Simulation summary

r²SCAN+rVV10 run on one Sr atom on free-standing graphene with a four-atom hole (one C and its three neighbours), at the transition state for passing through finished: out-of-plane distance from the center plane of the sheet = 0.00 angstrom, net Bader charge of Sr = 1.48 e, Hirshfeld magnetic moment of Sr = 0.00 μ_B, net spin moment = 0 μ_B, nearest-neighbour Sr–C distance = 2.43 angstrom, sheet distortion energy (E_dist) = 1.07 eV
r²SCAN+rVV10 run on one In atom on defect-free freestanding single-layer 1T-ZrS₂, in its adsorbed configuration (remark: this method missed its lab check) finished: out-of-plane distance from the center plane of the sheet = 3.45 angstrom
r²SCAN+rVV10 run on single Na atom on free-standing pristine h-BN monolayer, in its adsorbed configuration (remark: this method missed its lab check) finished: out-of-plane distance from the center plane of the sheet = 3.68 angstrom
r²SCAN+rVV10 run on single Na atom on freestanding graphene with a double vacancy, at the highest point of the minimum-energy path through the sheet finished: out-of-plane distance from the center plane of the sheet = 0.00 angstrom, net Bader charge of Na = 0.79 e, Hirshfeld magnetic moment of Na = 0.04 μ_B, net spin moment = 1 μ_B, nearest-neighbour Na–C distance = 2.06 angstrom, sheet distortion energy (E_dist) = 2.73 eV
r²SCAN+rVV10 run on one cobalt atom on an unsupported 1H-WS₂ monolayer with two neighbouring columns of sulfur removed, at the highest point of the minimum-energy path through the sheet finished: out-of-plane distance from the center plane of the sheet = 0.00 angstrom, net Bader charge of Co = -0.38 e, Hirshfeld magnetic moment of Co = 1.24 μ_B, net spin moment = 1 μ_B, nearest-neighbour Co–W distance = 2.17 angstrom, sheet distortion energy (E_dist) = 2.99 eV
r²SCAN+rVV10 run on one Bi atom on free-standing graphene with a four-atom hole (one C and its three neighbours) whose 6 rim atoms each carry one H, at its deepest site finished: out-of-plane distance from the center plane of the sheet = 1.88 angstrom, net Bader charge of Bi = 0.66 e, Hirshfeld magnetic moment of Bi = 0.87 μ_B, net spin moment = 1 μ_B, nearest-neighbour Bi–C distance = 2.27 angstrom
r²SCAN+rVV10 run on one tungsten atom on free-standing graphene with a six-atom hole (one ring) whose 6 rim atoms each carry one hydrogen atom, at the highest point of the minimum-energy path through the sheet finished: out-of-plane distance from the center plane of the sheet = 0.38 angstrom, net Bader charge of W = 0.92 e, Hirshfeld magnetic moment of W = 2.95 μ_B, net spin moment = 4 μ_B, nearest-neighbour W–H distance = 1.78 angstrom, nearest-neighbour W–C distance = 2.08 angstrom
r²SCAN+rVV10 run on system of one H atom and an unsupported graphene layer with one vacant C site, saddle-point configuration for penetration finished: vertical distance from the central plane of the sheet = 0.00 angstrom, net Bader charge of hydrogen = 0.17 e, magnetic moment in the PAW sphere of H = 0.00 μB, shortest guest–sheet H–C distance = 1.04 angstrom, displacement of the most displaced sheet atom = 0.07 angstrom, E_def(sheet) = 0.18 eV
rev-vdW-DF2 run on one V atom on defect-free freestanding single-layer 1H-TaS₂, in its adsorbed configuration (remark: the same calculation in r2SCAN+rVV10 missed its lab check) finished: out-of-plane distance from the center plane of the sheet = 2.06 angstrom
r²SCAN+rVV10 run on one Mo atom on defect-free freestanding single-layer 1T-TiS₂, at its energetically most favourable site finished: out-of-plane distance from the center plane of the sheet = 1.11 angstrom, net Bader charge of Mo = 0.98 e, Hirshfeld magnetic moment of Mo = 0.00 μ_B, net spin moment = 0 μ_B, nearest-neighbour Mo–S distance = 2.32 angstrom, nearest-neighbour Mo–Ti distance = 2.53 angstrom
r²SCAN+rVV10 run on one Bi adatom on free-standing monolayer h-BN with a tetravacancy (one N and its three neighbours removed) with O substituted at all 6 rim sites, in its adsorbed configuration (remark: this method missed its lab check) finished: out-of-plane distance from the center plane of the sheet = 2.72 angstrom
r²SCAN+rVV10 run on Pd single atom on freestanding 1H-MoS₂ (monolayer) with a 21.8° tilt grain boundary of 5-7 dislocation cores and S-S bonds, in its adsorbed configuration (remark: this method missed its lab check) finished: out-of-plane distance from the center plane of the sheet = 1.20 angstrom
r²SCAN+rVV10 run on one Co atom on free-standing graphene with a single C vacancy under 4% biaxial tensile strain, at the highest point of the minimum-energy path through the sheet finished: out-of-plane distance from the center plane of the sheet = 0.00 angstrom, net Bader charge of Co = 0.56 e, nearest-neighbour Co–C distance = 1.72 angstrom, sheet distortion energy (E_dist) = 0.21 eV
r²SCAN+rVV10 run on one Li atom on free-standing monolayer h-BN with a single B vacancy, at 2% biaxial tension, where it lands (remark: this method missed its lab check) finished: out-of-plane distance from the center plane of the sheet = 1.24 angstrom
r²SCAN+rVV10 run on one Li atom on free-standing pristine monolayer 1T-SnS2, at the transition state for passing through finished: out-of-plane distance from the center plane of the sheet = 0.23 angstrom, net Bader charge of Li = 0.86 e, nearest-neighbour Li–S distance = 2.17 angstrom, nearest-neighbour Li–Sn distance = 2.40 angstrom, sheet distortion energy (E_dist) = 2.44 eV
r²SCAN+rVV10 run on one Mo atom on defect-free freestanding single-layer 1H-MoS₂, in its adsorbed configuration (remark: this method missed its lab check) finished: out-of-plane distance from the center plane of the sheet = 2.78 angstrom
r²SCAN+rVV10 run on single Ta atom on freestanding monolayer 1H-WS₂ with one W and its six coordinating S atoms removed, at the highest point of the minimum-energy path through the sheet finished: out-of-plane distance from the center plane of the sheet = 0.52 angstrom, net Bader charge of Ta = 0.84 e, Hirshfeld magnetic moment of Ta = 0.28 μ_B, net spin moment = 1 μ_B, nearest-neighbour Ta–W distance = 2.89 angstrom, sheet distortion energy (E_dist) = 1.03 eV
r²SCAN+rVV10 run on one Re atom on defect-free freestanding single-layer 1H-WS₂, in its adsorbed configuration (remark: this method missed its lab check) finished: out-of-plane distance from the center plane of the sheet = 2.81 angstrom